Simulation summary

Within PBEsol+D3(BJ), a (010)-oriented monoclinic Al₂Si₂O₇ surface in P2₁/c (4.7 Å thick) is found to have a valence band maximum below the vacuum level of 7.4 eV.
TaNb3Mn2In2 in I4/mmm was studied in r2SCAN, where its average DOS within approximately ±0.4 eV of the Fermi level equals 0.655 states/eV per atom and its mixing energy relative to Nb₂MnIn and Ta₂MnIn in the P4/mmm structure equals -0.639 meV/atom.
cubic Rb₂ReCl₆ in Fm3̄m was studied in LDA (VWN) (remark: not the ground state), where its total magnetic moment per atom equals 0.3 μB per atom.
A neutral vacancy on the Sr sublattice in tetragonal SrCa₆Mg₂ in P4/mmm (calculated in a cell of 36 atoms) was studied in r2SCAN, where its mean outward NN displacement Δr around the defect equals 0.068 Å and its maximum host-atom displacement Δr_max equals 0.136 Å.
Within MACE-MPA-0 (machine-learned potential), W substituting for Pd in tetragonal TiPd₂ in I4/mmm (sublattice concentration 1/18) is found to have a substitution energy of 1.9 eV.
Within r2SCAN, the neutral Sn self-interstitial in monoclinic Pb₅Sn₃SSe₇ in Pm (32-atom supercell, elemental reference states) is found to have a defect formation energy of 2.5 eV.
orthorhombic LaRhNiP₂ in Cmme was studied in r2SCAN, where its average DOS within approximately ±0.4 eV of the Fermi level equals 0.478 states/eV per atom.
A neutral Nb-on-Br antisite (site 1 of 3) in Cs5Nb2S4Br9 in Immm (40-atom cell) was studied in r2SCAN, where its total spin moment per cell equals 6 μ_B.
a (110)-oriented cubic Cs₂CrF₆ surface in Fm3̄m (12.6 Å thick) was studied in N12-SX, where its calculated VBM–CBM gap equals 3.0 eV.
The (100) surface of Rh2PdSn in I4/mmm (6.1 Å film) was studied in mBEEF (remark: doubtful: it includes the strain energy of another functional's geometry), where its surface energy σ equals 1.6 J/m^2.
Within PBEsol, a (010)-oriented monoclinic CoNiTe₄ surface in C2/m (3.8 Å thick) is found to have a mean nearest-neighbour distance of 2.411 Å, a distance between the top and bottom atomic planes of the slab of 1.959 Å and a minimum nearest-neighbour distance of 2.402 Å.
Within r2SCAN+D3(BJ), Fe substituting for Ga (site 4 of 5) in trigonal Ga₅Al₃Te₃Se₅ in P3m1 (sublattice concentration 1/15) (remark: doubtful: the moment doesn't fit the electron count, so bands are partly filled on this k-mesh) is found to have a total spin moment per cell of 4.634 μ_B and a maximum spin magnetic moment on a single atom of 3.608 μ_B.
N substituting for O (next to 2 Al and 1 V) in AlVO4 in Pnc2 (1 in 16) was studied in r2SCAN+D3(BJ)-ATM, where its total spin moment per cell equals 1 μ_B and its maximum spin magnetic moment on a single atom equals 0.675 μ_B.
Within r2SCAN+D3(BJ), a 2D sheet of orthorhombic Sn₂ZnO₃ in Pmn2₁ (2 monolayers) is found to have a mean nearest-neighbour distance of 1.987 Å, an out-of-plane distance between the outermost atoms of 9.120 Å and an average interlayer distance d of 4.626 Å.
Within HSE06, Zn substituting for Nb in A15 triniobium aluminide (sublattice concentration 1/24) is found to have an average DOS within approximately ±0.4 eV of the Fermi level of 0.748 states/eV per atom.
Within PBEsol, monoclinic magnesium dicarbide in C2/m is found to have a harmonic mean of the directional hole effective masses of 1.430 mₑ.
A neutral vacancy on the Pd sublattice (next to 2 Co, 6 Ni and 4 Pd) in monoclinic Co₂Pd₃Ni₃ in Cm (calculated in a cell of 24 atoms) was studied in PBEsol, where its average DOS within approximately ±0.4 eV of the Fermi level equals 1.264 states/eV per atom, its spin polarisation in the vicinity of the Fermi level equals -63.11 %, its total spin moment per cell equals 19.55 μ_B and its maximum spin magnetic moment on a single atom equals 1.909 μ_B.
Within PBEsol, a neutral vacancy on the Sb sublattice in rhombohedral RbK₂SbBr₆ in R3 (calculated in a cell of 40 atoms) is found to have a total spin moment per cell of 3 μ_B and a maximum spin magnetic moment on a single atom of 0.418 μ_B.
Within RS-DDH, orthorhombic MgAs₂ in Pna2₁ is found to have a calculated VBM–CBM gap of 1.7 eV.
O substituting for N in trigonal ZrNbCN in P3m1 (11.1% O doping) was studied in PBEsol, where its average DOS within approximately ±0.4 eV of the Fermi level equals 0.258 states/eV per atom.
rutile vanadium(IV) oxide in P4₂/mnm was studied in PBEsol, where its average DOS within approximately ±0.4 eV of the Fermi level equals 0.548 states/eV per atom, its spin polarisation in the vicinity of the Fermi level equals 69.02 % and its maximum spin magnetic moment on a single atom equals 1.015 μ_B.
Within r2SCAN+SOC, orthorhombic YRhGa in Pnma is found to have an average DOS within approximately ±0.4 eV of the Fermi level of 0.562 states/eV per atom.
Within PBEsol, a (112̄0)-oriented trigonal WMoCr surface in P3m1 (4.3 Å thick) is found to have a surface energy σ of 3.2 J/m^2.
Within r2SCAN, Ir3Pt in R-3m is found to have an atomic volume of 14 Å³/atom.